Computed values

We ran MS-B86bl on LiNi₂Mn (Fm3̄m) (remark: doubtful) and found that its near-Fermi-level density of states (DOS, window half-width ≈ 0.2 eV) is 0.474 states/eV per atom.
When ZnPbMg₂Te₄ (Pm) (+1.5% [100] uniaxial strain) is calculated with hybrid DFT (HSE06), the calculated Eg (direct) is 2.072 eV and the median optical transition energy is 4.701 eV.
We ran DFT-PBEsol on CeCu2Pb2 (I4/mmm) (remark: doubtful) and found that its near-Fermi-level density of states (DOS, window half-width ≈ 0.2 eV) is 2.867 states/eV per atom.
We ran SevenNet-0+D3(BJ) (machine-learned potential) on Mo₃WS₄Te₄ (P6̄m2) and found that its cell volume per atom is 20.8 Å^3/atom.
We ran SCAN+rVV10 on W₃ReS₇Te (P3m1) and found that its formation energy from the elements is -0.61 eV atom⁻¹.
We ran DFT (r2SCAN) on CoMnTi₆ (I4/mmm) (at p = 1.5 GPa) and found that its calculated energy band gap is 0.00 eV.
When Co₂W₄Nb₅Ta (I4mm) is calculated with PET-OMat-S (machine-learned potential), the formation energy from the elements is -0.02 eV atom⁻¹.
We ran LDA+SOC on L10 FeNi (P4/mmm) (remark: not the ground state) and found that its near-Fermi-level density of states (DOS, window half-width ≈ 0.4 eV) is 1.436 states/eV per atom, its highest spin moment of any atom is 2.108 μB and its magnitude of the largest atomic orbital magnetic moment is 0.072 μB. In the lab, Fe0.5Ni0.5 (alloy, Fm-3m) shows an ordered moment of 2.54 μB (single crystal, for Fe, 300 K, disordered, neutron scattering).
We ran DFT (r2SCAN) on V₂TiSrO₈ (P3̄m1) (remark: doubtful) and found that its mh* (harmonic average over directions) is 2.077 m_e.
When Ag₆RbCsTe₄ (C2/m) (+1.6% [001] uniaxial strain) is calculated with DFT (r2SCAN), the strain energy is 0.378 meV atom⁻¹ and the uniaxial stress σ (positive in tension) is 0.199 GPa.
When Pt₂WMoNbSi₆ (P1) (ordering with P1 symmetry, 0% of pairs unlike) is calculated with PET-MAD-S 1.6 (machine-learned potential), the formation energy from the elements is -0.32 eV atom⁻¹.
We ran PBEsol+DMFT on CrTi₆Sb₂ (Amm2) and found that its largest local d moment surviving at long times in the paramagnet is 0.227 μB, its maximum short-time (τ = 0) d-shell moment is 1.975 μB and its QP mass enhancement is 1.243.
We ran hybrid DFT (HSE06) on SnGe₂SeTe₂ (P3̄m1) (+3% (112̄0) biaxial strain, out-of-plane dimension fixed) and found that its calculated Eg (direct) is 0.351 eV.
We ran hybrid DFT (HSE06) on Pd₃Fe₅Mn₂ (P2/m) and found that its calculated energy band gap is 0.00 eV.
When MnTl₂SiS₄ (I4̄2m) is calculated with hybrid DFT (HSE06), the calculated energy band gap is 1.48 eV.
We ran PET-OMAD-S (machine-learned potential) on MgCdZnHgS4 (I-4) and found that its formation energy from the elements is -0.76 eV atom⁻¹.
When MoSnSe₄ (Cm) is calculated with DFT (LDA), the calculated energy band gap is 0.00 eV.
We ran DFT (r2SCAN) on InVHf₂ (P4/mmm) and found that its near-Fermi-level density of states (DOS, window half-width ≈ 0.2 eV) is 0.974 states/eV per atom and its average vF is 3.027 10⁵ m/s.
When In₃Ag₂Y₂ (C2/m) is calculated with DFT (LDA), the near-Fermi-level density of states (DOS, window half-width ≈ 0.2 eV) is 0.491 states/eV per atom.
When CoRu₃WTi₃ (P4mm) is calculated with DFT (r2SCAN), the net spin moment is 0.26 μ_B/atom.
When MgSn2P2 (Cmc21) is calculated with PET-MAD-S 1.6 (machine-learned potential), the lowest zone-centre optic mode frequency (negative when imaginary) is 46.43 cm⁻¹.
We ran DFT-PBEsol on Co₈NbW₂Ti (P3m1) and found that its net spin moment is 0.16 μ_B/atom.
We ran GW (G0W0 from HSE06) on IrNaS₂ (P3̄m1) and found that its calculated Eg (direct) is 2.560 eV.
We ran hybrid DFT (HSE06) on alpha-B (R-3m) (+0.8% biaxial strain in the (11-20) plane) (remark: doubtful) and found that its electron band mass is 0.65 m_e. Experiment gives unstrained B (β-rhombohedral, R-3m) an electron mass of 4.5 m_e.